{"formula": "Sn adatom on free-standing graphene with a divacancy", "case": "at its final position after adsorption", "xc": "r2SCAN+rVV10", "QB(Sn) [e]": 0.88, "local magnetic moment on the Sn atom from Hirshfeld partitioning [μ_B]": 0.00, "net spin moment [μ_B]": 0, "shortest Sn-C distance [Å]": 2.43}
{"formula": "orthorhombic TiSi2", "sg": "Fddd", "case": "Sn_Si at the (001) stacking fault, 1/4[110] translation, with b the shortest axis and c the longest", "xc": "r2SCAN", "Bader charge on Sn at the site closest to the fault plane [e]": -0.28, "d_min(Sn–X) at the site nearest the fault plane, X = any neighboring atom [Å]": 2.665, "tin Bader net charge away from the fault (bulk-like site) [e]": -0.28, "shortest interatomic distance to Sn at a site far from the fault [Å]": 2.645, "ΔV_rel at a site remote from the fault plane [Å^3]": 10.2}